| Formula | Space group | System | Functional | Result |
|---|---|---|---|---|
| W2MoN3 | P-6m2, no. 187 | -1% [1-100] uniaxial strain | DFT (PBEsol) | lattice constant a 2.828 Å; lattice constant c 8.623 Å; density 13.98 g/cm³; mean distance to the nearest neighbour 2.154 Å; shortest distance from Mo to its first shell of neighbours 2.210 Å; longest distance from Mo to its first shell of neighbours 2.218 Å |
| Li4SrSe2Br2 | P4/mmm | +0.75% uniaxial strain along [110] | PET-OMAD-S (machine-learned potential) | volume 25 Å³ per atom |